Computed values

In2N4W (space group Pnma) by r2SCAN => net magnetic moment μ 0.00 μ_B/atom
CrMoN4Sc2 (space group Cc) by r2SCAN+U => net magnetic moment μ 0.00 μ_B/atom
(O2)Al2F8 (space group P21) by r2SCAN+rVV10 => net magnetic moment μ 0.00 μ_B/atom
MgSe5Si2 (space group I-4m2) by r2SCAN+rVV10 => net magnetic moment μ 0.00 μ_B/atom
W (space group Pm-3n) by r2SCAN => net magnetic moment μ 0.00 μ_B/atom
Ca4O3 (space group P4/mmm) by r2SCAN (remark: the magnetic order is undecided) => net magnetic moment μ 0.02 μ_B/atom
F4Fe3GaO4 (space group Pm) by r2SCAN+U => net magnetic moment μ 0.42 μ_B/atom
CuNbO3 (space group R3c) by r2SCAN+U => net magnetic moment μ 0.00 μ_B/atom
Al2MgO4 (space group C2221) by r2SCAN => net magnetic moment μ 0.00 μ_B/atom
Ga2Ir2Mn7Os (space group I-4m2) by r2SCAN => net magnetic moment μ 0.29 μ_B/atom
Mn3O10Ru2 (space group P42/mnm) by r2SCAN+U => net magnetic moment μ 0.00 μ_B/atom
C2N4Zr (space group Pnnm) by r2SCAN+rVV10 => net magnetic moment μ 0.00 μ_B/atom
Mg2O4Sn (space group I4/mmm) by r2SCAN+rVV10 => net magnetic moment μ 0.00 μ_B/atom
CoInLaO5 (space group R-3) by r2SCAN+U (remark: the magnetic order is undecided) => net magnetic moment μ 0.12 μ_B/atom
F4NiV (space group P2/c) by r2SCAN+U => net magnetic moment μ 0.00 μ_B/atom
CTi3 (space group Fddd) by r2SCAN => net magnetic moment μ 0.00 μ_B/atom